DFT results

compound; symmetry; functional; near-Fermi-level density of states (DOS, window half-width ≈ 0.4 eV) [states/eV per atom]; c11 [GPa]; c12 [GPa]; c44 [GPa]
Ti3SnC; Pm-3m, No. 221; HSE; 0.799; 113.5; 194.0; 2.76